Relaxed structures from a DFT study of randomly placed Hf atoms on Ti sites in TiSi2 (Fddd); 24.8 per 100 lattice sites, or 74% of the Ti sites

They can include metastable forms, forms that only their symmetry keeps from distorting, and reference structures, such as a clean host or a free molecule. Many lattices were held, and may come from another functional. Learned potentials proposed many of the starting structures, and made any amorphous part.

A periodic cell (52 Hf, 140 Si and 18 Ti atoms), relaxed in PBEsol with the lattice free:
210
Lattice="-4.9468 -12.6565 4.3854 4.9499 4.2236 13.1731 -12.3773 8.4442 4.3929" pbc="T T T"
Si -1.225 -3.489 2.197
Hf -3.719 -2.13 2.212
Si -1.233 -0.791 2.192
Si -3.714 0.788 2.185
Si -4.915 -11.254 4.327
Si -9.86 5.57 4.337
Ti -4.961 -8.429 4.382
Si -2.53 -7.082 4.383
Si -4.964 -5.631 4.384
Hf -7.432 -4.233 4.398
Hf -2.496 -4.22 4.392
Si -4.992 -2.873 4.443
Si -7.444 -1.339 4.432
Si -2.481 -1.316 4.398
Hf -4.969 0.012 4.391
Hf 0.02 -0.007 4.392
Si -7.497 1.33 4.42
Si -2.473 1.331 4.383
Si -9.875 2.839 4.434
Si -4.948 2.909 4.38
Hf -7.419 4.219 4.372
Si -3.735 -9.135 6.52
Si -6.161 -7.642 6.518
Si -8.677 -0.73 6.537
Si -11.106 0.777 6.545
Hf -6.182 -10.537 6.552
Si -8.653 -9.17 6.553
Si -11.136 -7.623 6.555
Ti -8.654 -6.32 6.556
Ti -3.725 -6.315 6.561
Si -11.123 -5.015 6.583
Si -6.181 -4.995 6.586
Si -1.278 -5.015 6.586
Si -3.766 -3.459 6.589
Si -8.641 -3.444 6.596
Hf -11.148 -2.106 6.588
Ti -6.211 -2.107 6.588
Hf -1.241 -2.115 6.594
Si -13.656 -0.767 6.596
Si -3.768 -0.808 6.596
Si -6.243 0.773 6.579
Si -1.236 0.785 6.586
Ti -13.625 2.086 6.598
Ti -8.669 2.114 6.595
Hf -3.735 2.099 6.593
Hf 1.261 2.102 6.58
Si -11.138 3.407 6.581
Si -6.231 3.419 6.591
Si -1.241 3.436 6.578
Si -8.647 4.965 6.583
Si -3.711 5.003 6.567
Hf -11.112 6.329 6.587
Hf -6.178 6.329 6.586
Si -8.623 7.688 6.635
Hf -7.41 -8.423 8.747
Si -9.875 -7.08 8.716
Si -4.923 -7.089 8.716
Si -12.383 -5.566 8.734
Si -7.446 -5.556 8.726
Si -2.51 -5.575 8.736
Si -7.415 -2.871 8.746
Si -14.918 -1.319 8.736
Si -4.991 -1.349 8.749
Si -9.888 1.352 8.729
Si -12.409 2.876 8.724
Si -4.943 -9.763 8.766
Hf -2.467 -8.462 8.775
Hf -14.843 -4.214 8.787
Hf -9.902 -4.21 8.79
Hf -4.971 -4.221 8.798
Hf -0.004 -4.221 8.778
Si -12.384 -2.896 8.789
Si -2.495 -2.897 8.798
Si -9.909 -1.318 8.784
Si 0.013 -1.316 8.792
Hf -12.392 0.014 8.764
Hf -7.445 -0.001 8.773
Hf -2.493 0.006 8.782
Si -5 1.348 8.83
Si 0.005 1.336 8.782
Si -7.428 2.859 8.777
Si -2.489 2.92 8.773
Si 2.516 2.929 8.769
Hf -9.895 4.216 8.778
Hf -4.964 4.235 8.771
Hf -0.003 4.238 8.784
Si -12.368 5.542 8.787
Si -7.439 5.609 8.823
Si -2.503 5.623 8.823
Si -9.825 7.106 8.821
Si -6.204 7.649 10.925
Si -8.612 9.161 10.926
Si -3.703 -7.655 10.967
Hf -6.188 -6.327 10.965
Hf -1.241 -6.323 10.984
Si -8.641 -4.967 11.015
Si -3.721 -4.994 10.992
Si -6.212 -3.453 11.032
Si -16.08 -3.409 10.977
Si -11.154 -3.447 11.023
Si -1.244 -3.435 10.994
Hf -13.62 -2.077 10.96
Hf -8.655 -2.096 10.981
Hf -3.732 -2.097 11.002
Hf 1.246 -2.113 11.004
Si -11.134 -0.77 10.967
Si -1.246 -0.777 10.988
Si -6.199 -0.739 10.978
Si -13.669 0.815 10.954
Si -8.629 0.816 10.988
Si -3.755 0.82 10.977
Si 1.246 0.8 10.983
Hf -11.144 2.119 10.957
Ti -6.198 2.13 10.974
Hf -1.243 2.139 10.976
Si -8.624 3.464 10.97
Si -3.752 3.475 10.98
Si 1.249 3.491 10.974
Si -11.101 5.016 10.984
Si -6.195 5.003 10.978
Si -1.252 5.057 10.978
Ti -8.651 6.328 10.982
Ti -3.722 6.341 10.974
Si -11.089 7.636 10.975
Si -7.39 1.342 13.136
Si -4.974 2.87 13.137
Si -9.875 5.578 13.144
Si -4.944 5.577 13.126
Si 0.021 5.588 13.113
Si -7.434 7.104 13.117
Si -2.493 7.102 13.113
Hf -4.945 8.45 13.132
Si -2.458 -7.096 13.226
Si 0.011 -5.608 13.221
Si -9.866 -5.544 13.202
Si -4.969 -5.548 13.211
Ti -12.348 -4.225 13.168
Ti -7.425 -4.222 13.166
Hf -2.479 -4.23 13.195
Si -14.792 -2.917 13.165
Si -9.879 -2.93 13.166
Si -5.007 -2.895 13.224
Si -0.025 -2.876 13.236
Si -12.359 -1.372 13.175
Si -7.398 -1.392 13.23
Si -2.458 -1.358 13.235
Hf -9.889 -0.002 13.186
Hf -4.944 -0.017 13.18
Hf 0.007 -0.001 13.183
Si -12.38 1.317 13.172
Si -2.475 1.319 13.169
Si 2.485 1.33 13.174
Si -9.897 2.901 13.176
Si 0.011 2.917 13.181
Hf -7.416 4.224 13.183
Hf -2.484 4.233 13.177
Hf 2.497 4.248 13.156
Hf -9.883 8.466 13.165
Si -7.411 9.808 13.174
Si -1.182 -7.631 15.318
Si -6.22 -4.942 15.318
Si -8.588 -3.477 15.318
Si -3.712 7.701 15.34
Ti -3.705 -6.302 15.356
Si -1.2 -4.952 15.411
Si 1.196 -3.481 15.419
Si -3.706 -3.439 15.372
Hf -11.102 -2.122 15.368
Ti -6.174 -2.11 15.395
Ti -1.244 -2.12 15.389
Si -13.566 -0.759 15.413
Si -8.616 -0.803 15.38
Si -3.716 -0.814 15.383
Si 1.226 -0.832 15.381
Si -1.243 0.741 15.381
Si -11.155 0.756 15.422
Si -6.173 0.752 15.372
Hf -8.658 2.096 15.377
Hf -3.714 2.108 15.367
Si -11.138 3.432 15.378
Si -1.247 3.431 15.373
Si -6.167 3.464 15.413
Si -8.652 5.004 15.383
Si -3.746 4.986 15.413
Hf -1.249 6.336 15.354
Hf -6.186 6.351 15.366
Si -8.658 7.672 15.367
Si -6.133 9.266 15.358
Hf -8.646 10.575 15.371
Si -2.461 -5.537 17.495
Hf -4.954 -4.209 17.535
Si -2.451 -2.867 17.561
Si -7.427 -2.838 17.557
Si -4.95 -1.36 17.566
Si -9.892 -1.325 17.601
Ti -12.365 0.008 17.569
Hf -7.425 0.021 17.576
Si -9.954 1.343 17.603
Si -4.945 1.36 17.57
Si -7.411 2.929 17.559
Hf -9.913 4.235 17.584
Ti -4.959 4.221 17.565
Si -7.414 5.572 17.612
Si -9.87 7.103 17.628
Hf -7.403 8.455 17.553
Si -7.411 11.358 17.57
Ti -8.645 -2.088 19.742
Si -11.121 -0.707 19.713
Si -8.702 0.792 19.757
Ti -11.138 2.132 19.753

A periodic cell (52 Hf, 140 Si and 18 Ti atoms), relaxed in PBEsol with the lattice free:
210
Lattice="-12.3656 -4.217 -0.0037 2.4805 -12.6649 8.7855 -2.4712 8.4398 13.1705" pbc="T T T"
Si -1.201 -3.467 2.148
Si -6.213 -0.767 2.144
Hf -11.098 -6.331 2.199
Si -6.211 -3.46 2.243
Si -11.125 -3.429 2.216
Hf -8.664 -2.113 2.205
Hf -3.714 -2.114 2.189
Si -1.223 -0.784 2.201
Si -8.621 -4.98 2.258
Hf -9.881 -8.443 4.361
Si -2.484 -7.11 4.442
Si -7.434 -7.049 4.438
Si -4.956 -5.564 4.45
Si 0.009 -5.58 4.388
Si -9.818 -5.549 4.438
Hf -12.334 -4.237 4.417
Ti -7.417 -4.217 4.413
Hf -2.466 -4.226 4.384
Si -4.976 -2.917 4.383
Si 0.018 -2.907 4.394
Si -12.332 -1.352 4.446
Si -7.431 -1.364 4.406
Si -2.468 -1.339 4.397
Hf -4.956 -0.005 4.399
Si -2.45 1.314 4.409
Si -9.868 -2.884 4.456
Si -8.625 -11.882 6.526
Si 1.212 -9.2 6.537
Si -1.237 -7.673 6.538
Hf -1.25 -10.551 6.593
Hf -11.129 -10.545 6.593
Hf -6.175 -10.537 6.569
Si -8.645 -9.182 6.582
Si -3.71 -9.191 6.572
Si -11.066 -7.627 6.584
Si -6.181 -7.623 6.583
Ti -8.643 -6.332 6.597
Ti -3.709 -6.331 6.592
Si -11.035 -4.959 6.641
Si -6.227 -5.003 6.554
Si -1.263 -5.027 6.596
Si -8.674 -3.508 6.594
Si -3.704 -3.477 6.59
Ti -11.107 -2.111 6.591
Hf -6.191 -2.128 6.594
Hf -1.201 -2.103 6.606
Si -8.664 -0.785 6.639
Si -3.704 -0.796 6.602
Si -11.134 0.757 6.6
Si -6.21 0.758 6.644
Si -1.171 0.802 6.616
Hf -3.703 2.101 6.602
Si -1.191 3.422 6.597
Si -4.924 -7.093 8.733
Si -7.49 -5.544 8.749
Si -9.894 -1.374 8.744
Si -9.885 -15.561 8.78
Si -7.376 -13.976 8.767
Si -2.516 -13.986 8.782
Ti -4.945 -12.67 8.756
Hf -0.006 -12.678 8.771
Hf -9.885 -12.644 8.759
Si -2.519 -11.363 8.774
Si -7.373 -11.344 8.772
Si -4.944 -9.793 8.781
Si 0.006 -9.763 8.781
Si -9.881 -9.743 8.777
Hf -7.42 -8.419 8.789
Hf -2.467 -8.447 8.769
Si -0.027 -7.079 8.83
Si -9.88 -7.013 8.783
Si -2.465 -5.592 8.779
Si -12.273 -5.543 8.828
Ti -9.879 -4.202 8.793
Hf -4.96 -4.229 8.78
Hf 0.02 -4.211 8.774
Si -12.27 -2.882 8.753
Si -7.461 -2.88 8.778
Si -2.464 -2.907 8.79
Si -4.986 -1.32 8.797
Hf -12.355 0 8.811
Ti -7.438 -0.002 8.797
Hf -2.438 -0.016 8.803
Si -9.887 1.328 8.832
Si -4.97 1.305 8.794
Si -7.426 2.863 8.793
Si -2.462 2.883 8.794
Hf -4.942 4.212 8.794
Si -6.149 -11.902 10.927
Si -8.719 -5.004 10.937
Si -6.222 -0.76 10.941
Si -8.644 -13.439 10.97
Si -1.227 -11.868 10.982
Hf -8.65 -10.549 10.964
Hf -3.702 -10.542 10.987
Hf 1.251 -10.539 10.993
Si -11.119 -9.162 11.01
Si -6.176 -9.226 10.97
Si -1.227 -9.182 10.985
Si -8.722 -7.663 11.009
Si -3.663 -7.629 10.976
Si 1.21 -7.616 10.973
Ti -11.113 -6.34 10.964
Hf -6.185 -6.323 10.958
Ti -1.23 -6.312 10.98
Si -3.659 -5.007 10.966
Si -11.122 -3.532 10.977
Si -6.193 -3.432 10.986
Si -1.182 -3.444 10.976
Hf -8.677 -2.124 10.974
Hf -3.694 -2.098 10.985
Si -1.136 -0.788 11.02
Si -11.101 -0.734 11.023
Si -8.691 0.744 10.977
Si -13.598 0.777 11.028
Si -3.691 0.794 10.984
Ti -11.133 2.097 10.969
Hf -6.185 2.11 10.99
Hf -1.204 2.097 10.968
Si -8.695 3.407 10.97
Si -3.663 3.464 11.025
Si -6.188 5.009 10.978
Hf -3.72 6.352 10.956
Si -7.453 -7.133 13.146
Si -9.963 -5.588 13.127
Si 0.01 -5.549 13.13
Si 0.07 -2.848 13.131
Si -12.324 1.316 13.133
Si -9.918 2.819 13.128
Hf -7.402 -12.66 13.178
Si -9.882 -11.303 13.17
Si -4.944 -11.339 13.181
Si -2.462 -9.759 13.195
Si -7.447 -9.749 13.17
Ti -9.892 -8.44 13.169
Hf -4.936 -8.435 13.16
Hf 0.019 -8.439 13.189
Si -2.456 -7.059 13.162
Si -4.923 -5.566 13.203
Ti -12.354 -4.208 13.184
Hf -7.439 -4.239 13.18
Hf -2.461 -4.193 13.172
Si -9.936 -2.889 13.167
Si -4.951 -2.898 13.171
Si -12.363 -1.327 13.165
Si -7.469 -1.331 13.175
Si -2.414 -1.298 13.176
Ti -9.893 -0.013 13.161
Hf -4.94 -0.01 13.173
Si -7.462 1.298 13.161
Si -2.424 1.35 13.182
Si -4.902 2.906 13.173
Hf -12.357 4.209 13.185
Hf -7.429 4.208 13.174
Ti -2.454 4.221 13.17
Si -4.913 5.529 13.164
Si -9.9 5.565 13.171
Si -2.463 7.068 13.173
Si -8.67 -9.193 15.318
Si -11.1 -7.676 15.312
Hf -8.651 -6.312 15.342
Ti -3.701 -6.338 15.344
Si -13.618 -0.766 15.304
Si -8.689 -0.769 15.317
Si -11.096 0.759 15.303
Hf -6.19 -10.553 15.377
Hf -11.13 -10.545 15.367
Si -3.704 -9.197 15.364
Si -6.149 -7.631 15.351
Si -1.264 -7.645 15.366
Si -11.129 -4.967 15.36
Si -6.116 -4.99 15.398
Si -1.268 -5.027 15.358
Si -3.735 -3.5 15.411
Si -8.684 -3.45 15.406
Hf -11.144 -2.115 15.361
Hf -6.189 -2.11 15.363
Hf -1.224 -2.138 15.358
Si -3.677 -0.781 15.405
Si -1.232 0.724 15.374
Si -6.184 0.78 15.366
Hf -8.656 2.11 15.374
Hf -3.704 2.088 15.378
Si -6.177 3.43 15.366
Hf -7.41 -8.436 17.541
Si -9.886 -7.08 17.537
Si -4.917 -7.053 17.502
Si -12.37 -5.525 17.541
Si -2.546 -5.549 17.513
Hf 0.002 -4.223 17.548
Si -9.897 -1.361 17.544
Hf -7.431 -0.008 17.549
Si -9.86 -9.79 17.601
Si 0.01 -7.126 17.571
Si -7.415 -5.521 17.551
Ti -9.892 -4.225 17.552
Ti -4.961 -4.209 17.568
Si -12.373 -2.92 17.556
Si -7.419 -2.918 17.554
Si -2.508 -2.871 17.558
Si -4.923 -1.345 17.554
Ti -2.473 0 17.554
Si -11.083 -9.237 19.742
Hf -11.124 -6.324 19.742
Hf -6.185 -6.349 19.738
Si -8.643 -4.965 19.734
Si -3.741 -4.981 19.697
Si -6.194 -3.48 19.75
Si -1.238 -3.425 19.75
Si -8.658 -7.694 19.751

A periodic cell (52 Hf, 140 Si and 18 Ti atoms), relaxed in PBEsol with the lattice free:
210
Lattice="-12.3616 -0.0004 -4.3769 -2.4815 -12.6646 8.7785 -2.4843 8.442 13.1653" pbc="T T T"
Hf -11.128 -2.108 -2.178
Si -8.604 -0.765 -2.155
Si -11.119 0.792 -2.197
Si -12.375 -5.548 0.016
Hf -9.895 -4.218 0.011
Si -12.392 -2.872 0.049
Si -7.415 -2.867 0.014
Si -9.851 -1.297 0.002
Si -4.952 -1.348 0.046
Hf -12.367 0 -0.003
Ti -7.403 0.005 -0.002
Hf -2.48 -0.005 -0.022
Si -9.848 1.319 0
Si -8.627 0.764 2.146
Si -13.633 -7.679 2.248
Hf -11.132 -6.337 2.219
Si -13.61 -4.974 2.213
Si -8.624 -4.993 2.247
Si -6.186 -3.453 2.245
Si -11.167 -3.417 2.21
Ti -13.615 -2.114 2.197
Hf -8.661 -2.117 2.211
Ti -3.718 -2.13 2.196
Si -11.164 -0.801 2.2
Si -6.182 -0.778 2.153
Si -1.281 -0.82 2.194
Si -3.718 0.748 2.188
Si -13.608 0.759 2.205
Hf -11.116 2.109 2.201
Hf -6.186 2.113 2.196
Si -13.573 3.466 2.252
Si -12.401 -9.748 4.387
Hf -9.902 -8.435 4.405
Si -12.408 -7.131 4.415
Si -7.424 -7.1 4.395
Si -9.854 -5.533 4.407
Si -5.003 -5.521 4.385
Hf -12.359 -4.231 4.426
Ti -7.43 -4.204 4.405
Hf -2.486 -4.218 4.379
Si -9.869 -2.917 4.423
Si -4.958 -2.878 4.354
Si -2.488 -1.371 4.38
Si -12.4 -1.346 4.362
Si -7.421 -1.346 4.401
Hf -9.896 0.009 4.38
Hf -4.956 0.005 4.392
Si -2.486 1.319 4.405
Si -12.366 1.363 4.402
Si -7.426 1.361 4.398
Si -9.89 2.931 4.397
Si -4.989 2.927 4.406
Ti -12.358 4.237 4.404
Si -11.158 3.461 6.541
Si -8.588 5.015 6.543
Si -8.659 -11.929 6.577
Hf -11.124 -10.558 6.562
Hf -6.194 -10.555 6.574
Si -13.627 -9.199 6.552
Si -8.656 -9.248 6.595
Si -3.688 -9.203 6.619
Si -11.149 -7.651 6.607
Si -6.188 -7.653 6.588
Hf -8.672 -6.36 6.615
Hf -13.602 -6.312 6.624
Hf -3.728 -6.317 6.579
Si -6.23 -4.987 6.551
Si -8.668 -3.485 6.609
Si -13.604 -3.424 6.611
Si -3.692 -3.415 6.589
Hf -11.139 -2.109 6.606
Hf -6.196 -2.121 6.602
Si -13.62 -0.787 6.604
Si -8.666 -0.791 6.592
Si -3.686 -0.792 6.587
Si -11.135 0.793 6.593
Si -6.187 0.803 6.599
Hf -13.624 2.096 6.603
Hf -8.66 2.123 6.598
Hf -3.72 2.127 6.603
Si -6.208 3.514 6.552
Si -13.606 4.961 6.592
Si -11.101 -4.978 6.667
Si -2.455 -2.874 8.745
Si -7.39 5.604 8.722
Si -7.457 -11.366 8.763
Si -2.477 -11.318 8.761
Si -14.849 -9.769 8.79
Si -9.912 -9.789 8.777
Si -4.931 -9.753 8.77
Hf -12.38 -8.44 8.806
Hf -7.441 -8.424 8.805
Ti -2.487 -8.437 8.777
Si -14.841 -7.12 8.804
Si -4.929 -7.121 8.789
Si -12.306 -5.552 8.849
Si -2.495 -5.574 8.792
Si -7.491 -5.513 8.807
Hf -14.846 -4.227 8.797
Ti -9.898 -4.211 8.802
Hf -4.984 -4.204 8.784
Si -12.351 -2.896 8.845
Si -7.5 -2.883 8.835
Si -14.858 -1.351 8.84
Si -9.881 -1.393 8.836
Si -4.965 -1.308 8.795
Hf -12.376 -0.006 8.798
Hf -7.424 -0.002 8.79
Hf -2.493 0.022 8.801
Si -14.886 1.323 8.789
Si -9.896 1.309 8.78
Si -4.975 1.358 8.835
Si -12.408 2.913 8.786
Si -7.394 2.877 8.823
Si -2.445 2.922 8.787
Ti -14.852 4.221 8.781
Hf -9.885 4.229 8.755
Hf -4.942 4.225 8.783
Si -12.399 5.539 8.772
Si -2.449 5.533 8.778
Si -14.84 7.083 8.775
Si -9.832 7.141 8.772
Si -9.933 -7.053 8.867
Si -3.699 -7.676 10.935
Si -13.642 3.458 10.939
Si -6.217 7.674 10.914
Hf -3.723 -10.572 10.971
Si -11.116 -9.16 11.034
Si -6.196 -9.236 10.987
Si -13.597 -7.655 11.041
Si -8.737 -7.643 11.033
Ti -11.135 -6.321 11.014
Hf -6.225 -6.338 10.98
Si -13.562 -4.984 10.979
Si -3.745 -5.01 10.977
Si -8.713 -4.929 10.993
Si -11.09 -3.475 10.955
Si -6.275 -3.435 11.015
Ti -13.596 -2.119 10.978
Ti -8.675 -2.111 10.994
Hf -3.733 -2.119 10.982
Si -11.129 -0.83 10.984
Si -6.206 -0.734 11.028
Si -13.622 0.756 10.991
Si -8.628 0.772 10.982
Si -3.793 0.779 11.027
Hf -11.141 2.096 10.973
Ti -6.191 2.111 10.973
Si -8.63 3.407 10.956
Si -3.722 3.447 11.019
Si -11.132 5.011 10.963
Si -6.186 4.971 10.974
Hf -8.646 6.305 10.972
Hf -3.728 6.329 10.957
Si -12.322 -7.116 13.148
Si -14.798 -2.893 13.119
Si -7.432 -1.388 13.131
Si -7.358 1.312 13.121
Si -4.962 2.841 13.118
Ti -9.904 -8.433 13.178
Hf -4.964 -8.427 13.177
Si -7.497 -7.069 13.205
Si -14.823 -5.582 13.177
Si -9.864 -5.62 13.173
Si -5.02 -5.522 13.167
Hf -12.329 -4.238 13.175
Ti -7.457 -4.218 13.168
Si -9.861 -2.881 13.166
Si -5 -2.889 13.164
Si -12.365 -1.382 13.156
Hf -14.854 -0.008 13.186
Hf -9.891 -0.009 13.16
Ti -4.957 -0.02 13.175
Si -12.376 1.31 13.181
Si -9.897 2.892 13.165
Hf -7.431 4.221 13.171
Si -4.957 5.547 13.202
Si -6.276 -4.987 15.315
Si -8.707 -3.515 15.347
Hf -16.066 -2.133 15.345
Ti -11.126 -2.132 15.326
Si -3.72 -0.772 15.324
Si -6.176 0.745 15.306
Hf -8.659 2.076 15.34
Si -3.732 4.987 15.308
Si -6.241 -7.617 15.358
Hf -13.582 -6.338 15.365
Ti -8.671 -6.331 15.351
Hf -3.731 -6.31 15.355
Si -16.069 -5.018 15.353
Si -11.052 -4.972 15.397
Si -13.552 -3.428 15.358
Si -3.693 -3.403 15.359
Hf -6.211 -2.127 15.357
Si -13.563 -0.808 15.354
Si -8.701 -0.836 15.353
Si -11.144 0.747 15.357
Hf -3.735 2.106 15.356
Si -6.2 3.446 15.355
Si -7.496 -5.565 17.505
Hf -4.965 -4.232 17.526
Si -12.298 -2.885 17.512
Si -7.485 -2.931 17.537
Si -9.939 -1.393 17.5
Si -4.962 -1.335 17.543
Hf -7.438 -0.011 17.542
Hf -14.823 -4.219 17.555
Ti -9.9 -4.217 17.556
Si -4.971 1.324 17.558
Si -6.203 -3.429 19.72
